At the PBEsol level, Ti2V3Al in Amm2 (remark: doubtful: the cell and its end members may not have kept one structure) shows an energy of mixing from V5Al and Ti5Al in the Cmmm structure of 32.58 meV/atom.